{"formula": "Li3Mg2", "sg": "No. 12", "xc": "MACE-MPA-0 (machine-learned potential)", "formation energy [eV/atom]": 0.0}